Computed values

Q: What does r2SCAN+rVV10 give for Tl₂Pb₃I₈ [C2/m, no. 12]?
A: The field gradient Vzz (Tl) is -5.90 ×10²¹ V/m² and the field gradient's asymmetry (Tl) is 0.42.

Q: What does r2SCAN+rVV10 give for CsAuNpTe₃ [Cmcm, no. 63]?
A: The electron density of states mass is 7.1 m_e, the effective density of conduction states at 300 K is 4.7e+20 per cm³, the distance to the next conduction band of its spin is 0.00 eV, the hole mass is 1.2 m_e, the hole density of states mass is 3.2 m_e and the effective density of valence states at 300 K is 1.5e+20 per cm³.

Q: What does HSE06 hybrid DFT give for K₃PmSm₂Se₆ [C2/m, no. 12] (remark: 4f levels left out)?
A: The calculated band gap is 2.64 eV.

Task: estimate the r2SCAN+rVV10 shifted to the HSE06 gap result for Fr₂YAgI₆ [Fm3̄m, no. 225].
Answer: refractive index at long wavelengths 2.04, electronic permittivity 4.17, refractive index at 589 nm 2.13, Abbe number 16, onset of direct absorption at 1 per μm 3.92 eV and calculated onset above band gap 0.26 eV